DFT results

DD-PBE0 run on hydrogen interstitial in low-density a-InGaZnO4 with a density of 5.53 g cm⁻³, EF = E_CBM, μ = ½E(H2) (remark: a learned potential made the glass; the activation energy is too high, to judge by measurements) finished: standard deviation over samples of the lowest formation energy plus long-range migration barrier (charge +1) = 0.10 eV